Simulation summary

Within HSE06, a slab model of the (010) surface of La6Ag5Al (film thickness ~8 Å, {110}-oriented with respect to the parent cubic axes, Zn in place of the outermost Ag) is found to have a work function φ of 3.0 eV.

monoclinic Ba4Sr3Ca2 (110) [C2/m] (slab thickness = 12.5 Å) was studied in r2SCAN+SOC, where its work function φ equals 2.5 eV.

tetragonal Ag4Zn5Al (110) [P4/mmm] (slab thickness = 7.9 Å) was studied in HSE06, where its work function φ equals 4.3 eV.

Within PBEsol, the (10-10) surface of Sr6RhGa2 [P-62m] (15.3 Å film) is found to have a work function φ of 2.6 eV.

Within PBEsol, a slab model of the (110) surface of MgY2Sc (approximately 7 Å thick, with Al on the outermost Mg sites) is found to have a work function φ of 3.2 eV.

rhombohedral RbIrTe2 (11-20) [R-3m] (slab thickness = 6.2 Å) was studied in PBEsol, where its work function φ equals 3.3 eV.

Within HSE06, cubic ordered Ba0.5Ca0.5Au (110) [Fm-3m] (slab thickness = 8.0 Å) is found to have a work function φ of 2.5 eV.

Within r2SCAN, orthorhombic IrGeP (110) [Pmn21] (slab thickness = 10.1 Å) is found to have a work function φ of 4.9 eV.